WC gives the (110) Al2CoRh surface (No. 225) (4.1 Å slab) (remark: doubtful: it includes the strain energy of another functional's geometry) a surface formation energy of 2.28 J m⁻².